First-principles data

| compound | space group | functional | result |
|---|---|---|---|
| Zr8O3N2 | C2/m, #12 | r²SCAN | average Bader charge of Zr 1.03 e; average Bader charge of O -1.49 e; average Bader charge of N -1.89 e |
| Ti2(PO4)3 | R-3c | r²SCAN | average Bader charge of Ti 2.49 e; average Bader charge of P 3.92 e; average Bader charge of O -1.39 e |
| CsBaPaS4 | I4mm, #107 | r2SCAN+rVV10 | average Bader charge of Cs 0.80 e; average Bader charge of Ba 1.57 e; average Bader charge of Pa 2.32 e; average Bader charge of S -1.17 e |
| La2PdPt4Sb3 | P-4m2 | r²SCAN | average Bader charge of La 1.68 e; average Bader charge of Pd -0.30 e; average Bader charge of Pt -1.02 e; average Bader charge of Sb 0.34 e |